Computed values

Formula  Case  Method  Remark  Cobalt 2p3/2 core-electron binding energy shift (ΔCEBE) from the same level in the substrate [eV]
clean (0001) surface of cobalt  surface Co atom (bonded to H and 9 Co; level with the adsorbate-free surface's top heavy atom; one of 3 alike) beside reacted HCl (split into Cl (on Co) and H (on Co)), surface concentration Γ = 1.19 nm⁻²  PBEsol ΔSCF on r²SCAN+rVV10 geometries  other products may be lower; about the mean of a spin-split line  -0.13